Formula, Symmetry, System, Theory, Remark, Result
Mg2BiAsO6, Cmcm, -, DD-r2SCANH, -, calculated maximum bandgap in the neighbourhood of the Fermi energy 6.172 eV; calculated occupied-unoccupied gap 6.172 eV
magnesium vanadium iron oxide (Mg6VFeO8), P4/mmm, "neutral missing magnesium atom (Va(Mg)) (site 3 of 3), vs. pure elements, 32 atoms/cell", DFT (LDA), doubtful: it includes the strain energy of another functional's geometry, formation energy 2.76 eV
intermetallic MoRu7, P-6m2, -, PET-MAD-S 1.6 (machine-learned potential), -, formation enthalpy 0.02 eV/atom
scandium aluminum nitride (Sc6AlN7), R-3, "carbon-for-nitrogen substitution (CN) (next to 6 Sc), 1 in every 14 substituted", DFT (PBEsol), -, substitutional energy 4.10 eV